Q: What does HSE06 on r²SCAN+rVV10 geometries give for Ti-substituted Pca2₁ HfO2, 6.25% of cation sites (+2% biaxially strained (111) film, disorder represented by a single Hf30Ti2O64 SQS, concerted polarization flip along the tetragonal pathway) (remark: the tetragonal structure is distorted)?
A: The theoretical bandgap (at the transition state) is 4.91 eV.

Q: What does transition-state theory on ωB97M-V//r²SCAN+rVV10 give for the reaction N-H* + Ru(EtCp)2 → N-Ru(EtCp)* + EtCpH (Ru(EtCp)2 = bis(ethylcyclopentadienyl)ruthenium) at a full inhibitor layer of pivalic acid (bound by tBuCOOH + NH2* → C5H9O2* + NH3; 3.4 per nm²) on amorphous Si3N4 with 4.3 NH2 and 4.3 NH per nm² (1.16 nm² cell, gas at 10 Pa) (remark: not checked against measurements; a structure isn't fully relaxed; from a constrained structure, not a true saddle; its edge-sharing tetrahedra may be unusually reactive; one patch of a glass that a learned potential made; the final products' energy is unknown; the slab has a lower form; with estimated vibrations)?
A: The log₁₀ of the net reaction rate per surface site (s⁻¹) at 150 °C, side reactions ignored is -111.6, the log₁₀ of the net reaction rate per surface site (s⁻¹) at 250 °C, side reactions ignored is -90.6 and the log₁₀ of the net reaction rate per surface site (s⁻¹) at 350 °C, side reactions ignored is -76.2.

Q: What does PBEsol (partly with r²SCAN force constants) + T-matrix and Boltzmann transport give for C at an interstitial site in magnesia (MgO) (charge state 0, 2 unpaired spins, defect concentration 1e20 cm⁻³) (remark: the same calculation in r2SCAN missed its lab check; leaves out scattering by the defect's spin or reorientation)?
A: The decrease in the lattice contribution to the thermal conductivity at 300 K is 29 % and the 300 K thermal resistivity rise due to defects is 7.4 m K/kW.

Q: What does HSE06 on r²SCAN+rVV10 geometries give for SrHfO3 perovskite (coherent (001) layer, biaxial misfit strain um = +3%, Pnma phase) (remark: not checked against measurements)?
A: The theoretical bandgap is 5.56 eV.

Q: What does r2SCAN meta-GGA give for Au at the In position in indium(III) phosphide (InP) (spin magnetic moments of 2 and 1 μB in charge states 0 and -1, respectively) (remark: the spin is unsure)?
A: The ΔQ (0/-1) is 2.65 amu^½ Å and the maximum atomic displacement between charge states 0 and -1 is 0.10 Å.

Task: estimate the HSE06 ΔSCF result for an O atom (bonded to 2 Si at 1.63 to 1.64 Å with an angle of 136°; 2.5 Å from the defect's centre; 0.6 Å into the amorphous SiO2 from the Si/SiO2 interface at the channel's upper face) at interstitial H (charge +1; 1.3 Å into the amorphous SiO2 from the Si/SiO2 interface at the channel's upper face) in a stack of HfO2/SiO2 on a (001)-oriented silicon substrate (remark: atoms' shifts narrowly missed their lab check; one small model of the interface; not converged with the cell's size).
Answer: O 1s XPS peak shift on the binding-energy scale, measured from the mean position inside the defect-free amorphous SiO2 covering the top of the channel -0.30 eV

Q: What does r2SCAN meta-GGA give for interfacial Ta in the Cu(111)/Ti-TiN(111) coincidence interface (Ti-terminated TiN) (1 solute per 0.66 nm², 4:3 surface unit cell match, twist angle 30°, TiN strain -2.4% and -2.4%) (remark: this method missed its lab check; an idealized interface, with no sites tried inside the TiN; the conductor would break within itself first)?
A: The ΔW_sep per solute atom (Rice-Wang), solute on the TiN fracture surface, negative for embrittlement is 1.38 eV and the change in ideal work of separation per unit area on solute segregation, solute remaining on the TiN surface is 0.33 J m-2.

Q: What does optB88-vdW//r²SCAN+rVV10 give for the reaction Mo(CO)6 → Mo(CO)5* + CO* at a full inhibitor layer of isopropanol (bound by iPrOH → C3H7O* + ½ H2; 3.9 per nm²), less one molecule per cell, on bare Mo(110) (1.54 nm² cell) (remark: not checked against measurements; the inhibitors move aside, over an unknown barrier)?
A: The energy change of reaction from isolated reactants to adsorbed products is -4.17 eV.

Task: estimate the r²SCAN ΔSCF on r²SCAN+rVV10 geometries result for a C atom (bonded to 3 H and C) of intact adsorbed MeCHO on TiN(100) (clean surface) (surface concentration Γ = 0.86 nm⁻²) (remark: its lab check passed, but had no case like this; the hole is probably overscreened in this small cell).
Answer: C 1s core-level binding energy relative to EF (calibrated against one experimental peak) 285.00 eV

Task: estimate the scalar-relativistic MP2 result for a two-atom system of uncharged Si and In in free space (energies in the center-of-mass system, collision at zero impact parameter, lowest state found) (remark: not checked against measurements).
Answer: apsis of the collision at 1000 eV 0.544 Å and apsis of the collision at 3000 eV 0.3692 Å

Q: What does r²SCAN+rVV10 give for wurtzite GaN co-doped with Ca (8.33% of cation sites) and Ge (8.33% of cation sites) (zero external stress, single Ga40Ca4Ge4N48 SQS cell, concerted ferroelectric switching via layered hexagonal geometry)?
A: The mean anion displacement relative to the cations is 1.285 Å and the effective charge per anion over the polarization reversal path is -2.98 e.

Q: What does HSE06 on r²SCAN geometries give for an O atom (bonded to 3 In and 1 Ga; 3.10 Å from the defect) at an O vacancy (charge +2; the missing O was bonded to 2 Ga and 1 Zn; nearest metals Zn at 2.3 Å, Ga at 2.5 Å, Ga at 2.7 Å, In at 3.3 Å and Ga at 3.8 Å) in low-density amorphous structure of InGaZnO4 at 5.24 grams per cubic centimetre (remark: such values missed their lab check; a learned potential made the glass; includes a lasting rearrangement of the glass)?
A: The nuclear quadrupole coupling constant C_Q of ¹⁷O is 3.67 MHz.

Q: What does r²SCAN+rVV10 give for a shorted capacitor of wurtzite AlN (0001) between W(110) electrodes (6 cation planes thick, bcc W strained to fit the film, abrupt single-domain model) (remark: not checked against measurements)?
A: The average out-of-plane polar cation–anion displacement in the bulk is 0.59 Å.

Task: estimate the ωB97X-D3(BJ) result for the exit-channel complex of the gas-phase MoOF4 + Si(NH2)3 → MoF4 + Si(O)(NH2)3 reaction (doublet; second reactant: a molecular model of a K centre, which is a threefold Si with an unpaired electron; surface modeled: silicon nitride).
Answer: entropy relative to the separated reactants at 298 K and 1 bar -183.9 J/(mol K), Mo–N distance for the extra bond between the two reactants 2.28 Å, Mayer bond order of the extra molybdenum–nitrogen bond connecting the two reactant fragments 0.50, Hirshfeld partial charge summed over the first reactant's atoms -0.48 e and excess of spin-up over spin-down electrons on the first reactant's atoms 0.98

Q: What does B2GP-PLYP-D3(BJ)//ωB97X-D3(BJ) give for gaseous SnH2(vinyl) (name: dihydrido(vinyl)tin) (remark: not checked against measurements)?
A: The first vertical ionization energy is 7.71 eV, the adiabatic ionisation energy is 6.94 eV, the vertical EA is 1.22 eV, the adiabatic electron affinity (EA_a) is 1.84 eV and the negative-ion vertical detachment energy is 2.37 eV.

Task: estimate the ωB97M-V/SMD//B3LYP-D4 result for the first transition state in the aqueous cleavage of the Ge-H bond of GeH(GeH3)(OH)-H (a cluster model of germanium) by F⁻ (3 further explicit waters, etchant at 1 mol/L, associative path; at this point: Ge-F forms).
Answer: Wiberg bond index of the Ge–H bond to the leaving group 0.87, IAO charge on the central Ge atom 0.72 e, IAO charge q(H) of the leaving atom -0.18 e and Wiberg index of the developing Ge···F bond 0.12

Task: estimate the ωB97M-V//ωB97X-D3(BJ) result for the gas-phase dissociative electron attachment e⁻ + SiHFClBr → SiHFCl⁻ + Br (remark: not checked against measurements).
Answer: reaction threshold energy from thermochemistry at 0 K 1.93 eV

Task: estimate the transition-state theory on rev-vdW-DF2//r²SCAN+rVV10 result for the reaction Ru(cymene)(chd) → C16H21Ru* + H* (by C-H scission; Ru(cymene)(chd) = (1,3-cyclohexadiene)(p-cymene)ruthenium) at a full inhibitor layer of acetic acid (bound by AcOH → C2H3O2* + ½ H2; 7.6 per nm²), less one molecule per cell, on bare Ru(0001) (1.57 nm² cell, gas at 10 Pa) (remark: not checked against measurements; assumes that the H is carried off; with estimated vibrations).
Answer: log₁₀ of the net reaction rate per surface site (s⁻¹) at 150 °C, side reactions ignored -16.5, log₁₀ of the net reaction rate per surface site (s⁻¹) at 250 °C, side reactions ignored -13.9 and log₁₀ of the net reaction rate per surface site (s⁻¹) at 350 °C, side reactions ignored -12.1

Q: What does rev-vdW-DF2//r²SCAN+rVV10 give for the reaction MoO2Cl2 → MoO2Cl2* (in which the surface's O-Si bond parts) at a full inhibitor layer of aniline (bound by aniline → C6H6N* + H*; 1.4 per nm²), less one molecule per cell, on dried non-crystalline SiO2 featuring exposed, strained Si sites and free OH groups at an areal density of 1.4 nm⁻² (1.45 nm² supercell) (remark: not checked against measurements; an unconfirmed saddle; one patch of a glass that a learned potential made; the slab has a lower form)?
A: The ΔETS (vs. separated reactants) is -0.39 eV and the reaction barrier from the adsorbed state is 0.33 eV.

Task: estimate the ωB97M-V//r²SCAN+rVV10 result for 1,2,4-triazole adsorbed on hydroxylated anatase TiO2(001), with 4.7 terminal OH per nm² (coverage 0.78 per nm², intact) (remark: not checked against measurements; the real surface's reconstruction is left out).
Answer: binding energy to the surface (negative if bound) -1.19 eV

Q: What does r2SCAN meta-GGA give for the hcp Ru(0001) / 4 atomic planes of rock-salt TaC(001) / hcp Ru(0001) junction (listed from the bottom up, matched at 5:3:5 surface cells, strained by up to 2.5%, each crystal's close-packed rows turned from the last one's by 14° then 14°) (remark: an idealized interface; a lower structure may exist)?
A: The d between underlying ruthenium and TaC is 2.22 Å, the closest Ru-C approach between the lower Ru and the TaC is 2.13 Å and the closest Ru-Ta approach between the lower Ru and the TaC is 2.54 Å.

Q: What does r2SCAN meta-GGA give for V_Ru-V_Si divacancy in orthorhombic Ru2Si (Pnma, #62) (remark: not checked against measurements; its lowest form is 2 × Ru vacancy plus Ru on Si's site; a lower path may exist; uses lower magnetic states in which it wasn't relaxed)?
A: The migration volume along b is -0.4 Å³, the Vineyard attempt frequency along b is 390 THz and the magnitude of the imaginary frequency at the saddle point along b is 2.6 THz.

Task: estimate the rev-vdW-DF2 result for cyclo[C(CHCH)CHCHCHCH]* + * → cyclo[C(CHC)CHCHCHCH]* + H* over Co(0001).
Answer: transition-state C–H bond length for the bond being broken 1.67 Å, magnitude of the imaginary frequency at the transition state in the rigid-slab approximation 747 cm⁻¹, net Bader charge on the adsorbate in the activated complex -0.99 e and change in forward activation energy on including zero-point energy -0.12 eV

Q: What does a collision-limit estimate on PBE0-D3(BJ) give for the gas-phase reaction CoEt(CO)4 → CoEt(CO)3 + CO (remark: not checked against measurements)?
A: The log10(k∞,max/s⁻¹) at 200 °C is 6.6, the log10(k∞,max/s⁻¹) at 300 °C is 8.5 and the log10(k∞,max/s⁻¹) at 400 °C is 9.8.